We ran r2SCAN shifted to the HSE06 gap on Li3OsH7 [Cm] and found that its direct absorption edge (α = 1 μm⁻¹) is 4.63 eV, its calculated optical absorption onset relative to E_g is 0.15 eV, its direct absorption edge (α = 10 μm⁻¹) is 4.98 eV, its optical absorption coefficient for vertical transitions at a wavelength of 589 nm is 0.00 per μm and its photovoltaic efficiency limit of a 0.5 μm film from direct optical transitions is 0.0 %.
We ran r2SCAN on Au2GaSb [R3m] and found that its Au 5d partial density of states at the Fermi level per eV per Au atom is 0.092, its Ga 4s partial density of states at the Fermi level per eV per Ga atom is 0.12, its Ga 4p partial density of states at the Fermi level per eV per Ga atom is 0.32, its Sb 5s partial density of states at the Fermi level per eV per Sb atom is 0.059 and its Sb 5p partial density of states at the Fermi level per eV per Sb atom is 0.46.
We ran r2SCAN on CoNiSi [Pnma] and found that its DOS at E_F is 0.53 per eV per atom.
We ran r2SCAN+rVV10 on Cs2SrBrCl3 [Immm] and found that its effective hole mass parallel to b is 4.8 m0 and its hole eff. mass (c direction) is 13 m0.
When Y5RhIn2 [Pbam] is calculated with r2SCAN, the interband ε_2 at 3 eV is 10 and the interband ε_2 at 5 eV is 6.3.
We ran r2SCAN on Mg4Ru [I4/m] and found that its mean imaginary dielectric constant ε₂ due to interband transitions at wavelengths of 800 to 2500 nm is 29.
When RaAgBr3 [C2/m] is calculated with HSE06, the calculated bandgap is 3.86 eV.
When KAgCrBr6 [P312] is calculated with r2SCAN+U+rVV10, the DOS at E_F is 0.81 per eV per atom.
We ran r2SCAN on W3Mo5 [Im-3m] and found that its interband ε_2 at 0.5 eV is 56, its interband ε_2 at 0.75 eV is 33, its interband ε_2 at 1 eV is 26, its interband ε_2 at 1.25 eV is 21, its interband ε_2 at 1.5 eV is 22 and its interband ε_2 at 2 eV is 25.
When Cr3Rh3Ir2 [Immm] is calculated with r2SCAN, the mean imaginary dielectric constant ε₂ due to interband transitions at wavelengths of 800 to 2500 nm is 74.
We ran r2SCAN+rVV10 shifted to the HSE06 gap on CuNpBr6 [C2] and found that its n(589 nm) at 38° from the b axis is 2.18, its RI at 589 nm (43° from the c axis) is 2.29 and its refractive index n at 39° from [100] (λ = 589 nm) is 2.41.
We ran r2SCAN+U on colquiriite-type LiCaCrF6 and found that its main component V_zz of the EFG tensor at F is 7.59 ×10²¹ V/m² and its electric field gradient asymmetry η at the fluorine nucleus is 0.39.